First-principles data

crystal	space group	functional	remark	hole effective mass (harmonic mean over directions) [mₑ]
Zr3GeO8	P-43m	DFT (PBEsol)	doubtful	2.720
TaLa2LiO6	R-3	BLYP	-	1.430